Calculations on the Si–Si dimer with HCC– on the left atom and –OH on the right under −1% applied strain with PBE yield a strain and crowding energy of 0.05 eV per dimer and an ionisation energy of 4.28 eV. With r2SCAN+rVV10, we obtain for the (0001) surface of MgSO3 (R-3) a semilocal ionisation energy of 6.43 eV and a semilocal electron affinity of 1.41 eV. With r2SCAN+rVV10, we obtain for orthorhombic Lu2CdS4 (Pnma, No. 62) (spin-unpolarized) a density of 5.97 g/cm³ and a cohesive energy of 5.13 eV/atom. In the lab, Lu2CdS4 (spinel, Fd-3m) shows a density of 5.85 g/cm³. Calculations on orthorhombic Ta2O3F4 (Cmcm, No. 63) with r2SCAN+rVV10 yield a density of 6.65 g/cm³, an energy above competing phases of 4 meV/atom and a cohesive energy of 6.56 eV/atom.